Simulation summary

Al6 C3 N2 [R-3m, No. 166] / r2SCAN+rVV10 / bulk modulus: 189 GPa
Fe2Ni3 [C2/m] / DFT (r2SCAN) / bulk modulus: 199 GPa
Rh2MoO6 [P42/mnm] / DFT (r2SCAN) / bulk modulus: 252 GPa
As2 Mg4 P1 Rb1 [P4/mmm, No. 123] / r2SCAN+rVV10 / bulk modulus: 32 GPa